According to DD-r2SCANH, Na2ZnGeS3Te (Cm) has a computed smallest direct gap of 2.399 eV.